{"formula": "PtTe2", "sg": "P-3m1", "case": "(10-10) surface, 10.5 Å film", "xc": "PBE+D3(BJ)-ATM", "specific surface energy [J/m^2]": 0.81}
{"formula": "rhombohedral antimony", "sg": "R-3m", "case": "(11-20) surface, 8.7-Å-thick slab", "xc": "DFT (PBEsol)", "specific surface energy [J/m^2]": 0.45}
{"formula": "MoPt2", "sg": "Immm", "case": "(001) surface, 12.4 Å film", "xc": "DFT (PBEsol)", "specific surface energy [J/m^2]": 2.70}
{"formula": "AlGaPSb", "sg": "P3m1", "case": "(11-20) surface, 16.4-Å-thick slab", "xc": "PET-MAD-S 1.6 (machine-learned potential)", "specific surface energy [J/m^2]": 0.42}
{"formula": "barium monosilicide", "sg": "Cmcm", "case": "(0 0 1) surface, 4.1-Å-thick slab", "xc": "DFT (LDA)", "specific surface energy [J/m^2]": 0.77}
{"formula": "CNNbTa", "sg": "R-3m", "case": "(11-20) surface, 7.8-Å-thick slab", "xc": "DFT (PBEsol)", "specific surface energy [J/m^2]": 3.03}
{"formula": "TiPtSi2", "sg": "Pmc21", "case": "(010) surface, 9.4 Å film", "xc": "DFT (PBE)", "specific surface energy [J/m^2]": 1.26}
{"formula": "Au₂Cu₃", "sg": "C2/m", "case": "(0 0 1) surface, 16.7-Å-thick slab", "measured": "Cu0.6Au0.4 (alloy): mean surface energy 0.93 J/m² (1123 K)", "xc": "DFT (PBEsol)", "specific surface energy [J/m^2]": 1.40}
{"formula": "MoNi3", "sg": "Pmmn", "case": "(100) surface, 4.2 Å film", "xc": "EAM (force field)", "specific surface energy [J/m^2]": 1.64}
{"formula": "vacancy-ordered double perovskite Rb2PdCl6", "sg": "Fm-3m", "case": "(111) surface, 5.7 Å film", "xc": "DFT (PBEsol)", "specific surface energy [J/m^2]": 0.08}
{"formula": "low cristobalite (silica)", "case": "(0 0 1) surface, 7.0-Å-thick slab", "measured": "SiO2 (amorphous): mean surface energy 0.27 J/m² (surface enthalpy)", "xc": "DFT (PBEsol)", "specific surface energy [J/m^2]": 2.08}
{"formula": "MnP-type rhodium germanide", "case": "(1 0 0) surface, 11.4-Å-thick slab", "xc": "DFT (PBEsol)", "remark": "doubtful: it includes the strain energy of another functional's geometry", "specific surface energy [J/m^2]": 2.25}
{"formula": "ThRu2B2", "sg": "Fddd", "case": "(001) surface, 7.5 Å film", "xc": "DFT (PBEsol)", "specific surface energy [J/m^2]": 2.49}
{"formula": "B1 titanium carbide", "case": "(0 0 1) surface, 13.0-Å-thick slab", "measured": "TiC (Fm-3m): mean surface energy 1.19 J/m² (face)", "xc": "DFT (PBE)", "specific surface energy [J/m^2]": 1.61}
{"formula": "LiAg2", "sg": "P-3m1", "case": "(0001) surface, 13.6 Å film", "xc": "DFT (PBE)", "specific surface energy [J/m^2]": 0.57}
{"formula": "CdLi₄P₂", "sg": "R-3m", "case": "(11-20) surface, 6.6-Å-thick slab", "xc": "DFT (PBE)", "specific surface energy [J/m^2]": 0.51}